DFT results

| Compound | Symmetry | System | Theory | Remark | Result |
|---|---|---|---|---|---|
| an extra Rh atom in amorphous SiO2 | - | charge -1, mean over cells' lowest sites | r2SCAN meta-GGA | this method missed its lab check; a learned potential made the glass | distance from Rh to its nearest atom 2.00 Å |
| zincblende BN | - | V_N-H_i associate, charge 0, atom: B with 1 H at 1.11 Å and 3 N at 1.54 Å, 1.1 Å from the defect | r2SCAN meta-GGA | - | Bader charge of B (ground state) 2.05 e; change in the Bader charge of B (from the perfect crystal) -0.14 e |
| gaseous SnMeBr3⁻ | - | doublet, anion of: tribromo(methyl)tin | ωB97X-D3(BJ) | - | Sn-C distance 2.147 Å; shortest Sn-Br distance (center to ligand) 2.635 Å; longest Sn-Br distance (center to ligand) 2.653 Å; smallest Br-Sn-Br angle 117 degrees; largest Br-Sn-Br angle 121 degrees; smallest Br-Sn-C angle 95 degrees |
| Mo (bcc) sigma-5 (310)[001] symmetric tilt boundary containing Ag | - | substituting for Mo 1.2 Å from the boundary plane, one solute atom per 0.78 nm² | r2SCAN meta-GGA | this method missed its lab check | segregation energy from a substitutional site in bulk Mo (negative if bound) -0.63 eV |
| monoclinic HfO2 | P2_1/c, no. 14 | Fe_i, charge -1, spin 1/2, about C1 symmetry | PBEsol on HSE06 geometries | - | net spin on all the Fe atoms 1.18 electrons; net spin on all the Hf atoms -0.19 electrons; net spin on all the O atoms 0.01 electrons |
| amorphous In-Ga-Zn oxide (In:Ga:Zn = 2:1:1) | - | O atom (bonded to 2 In and 1 Ga; 3.59 Å from the defect) at interstitial H (charge -1; as a hydroxyl; nearest metals Ga at 2.4 Å, Ga at 2.7 Å, In at 2.7 Å, Ga at 2.8 Å and Ga at 3.1 Å) | LAK on r2SCAN geometries | such values missed their lab check; a learned potential made the glass; the structure isn't a minimum in HSE06; it may ionize in a larger cell; metals trap two of the electrons, and in HSE06 such forms are almost never as stable as charge +1; the sign means little, as η is near 1 | quadrupole coupling C_Q of ¹⁷O 3.00 MHz |
| SiH2(NHtBu)2 adsorbed on hydroxylated bixbyite Y2O3(111), with 3.1 bridging OH per nm² | - | coverage 0.52 per nm², intact | rev-vdW-DF2//r2SCAN+rVV10 | not checked against measurements | adsorption energy (negative if bound) -1.70 eV |
| a-InGaZnO4 model prepared by cooling at 3 K/ps | - | In atom (bonded to 5 O and 1 H; to 6 O without the defect; 1.99 Å from the defect) at an O vacancy holding two H (charge +2; as one H on metal and a hydroxyl; the missing O was bonded to 3 In and 1 Zn; nearest metals In at 2.1 Å, In at 2.1 Å, In at 2.6 Å, Zn at 2.7 Å and Ga at 3.2 Å) | r2SCAN meta-GGA | such values missed their lab check, which had only other elements; a learned potential made the glass | quadrupole coupling C_Q of ¹¹⁵In -136 MHz; field-gradient asymmetry η 0.53 |
| COS adsorbed on the clean, buckled-dimer Si(100)-p(2×2) surface | - | coverage 0.85 per nm², intact | r2SCAN+rVV10 | partly dissociated, with a bond stretched by over 18% | net Bader charge on the adsorbate -1.32 e; vacuum level shift on adsorption 0.47 eV |
| Al(CH3)Cl2* dissociation into AlCl2* and CH3* on W(110) | - | - | harmonic transition-state theory on optB88-vdW//rev-vdW-DF2 | the same calculation in rev-vdW-DF2 missed its lab check on barriers; no saddle, as the path falls straight to the products | log10 of the forward rate constant in s⁻¹ (200 °C) 8.1; log10 of the forward rate constant in s⁻¹ (300 °C) 8.7; log10 of the forward rate constant in s⁻¹ (400 °C) 9.2; log10 of the reaction probability per collision from the gas (300 °C) 0.0 |
| AlN | P6_3mc, no. 186 | cleavage fracture on a (10-10) plane decorated with As_N substitutional defects, wurtzite structure, 1.62 As per nm² or 1 per 4 primitive cells of the plane, neutral cell, cut between atomic planes 1.79 Å apart, with Al and N outermost on both sides | r2SCAN meta-GGA | on a k-mesh that may miss the band edges | calculated band gap (rigidly separated, far apart) 0.90 eV |
| methylated a-SiO2 slab modeling SiOCH, bearing 2.8 Si-CH3 groups and 1.4 OH groups per nm² | - | reaction [C2H3O2]* + Ru(tmm)(CO)3 → [C2H3O2]Ru(tmm)(CO)2* + CO (Ru(tmm)(CO)3 = tricarbonyl(trimethylenemethane)ruthenium) at a full inhibitor layer of acetic acid (bound by AcOH + OH* → C2H3O2* + H2O; 0.7 per nm²), 1.45 nm² cell | HSE06-D3(BJ)//r2SCAN+rVV10 | not checked against measurements; one patch of a glass that a learned potential made; the slab may have a lower form | reaction energy (from the separated reactants to the adsorbed products) 1.05 eV; reaction energy (from the separated reactants to the separated products) 1.25 eV |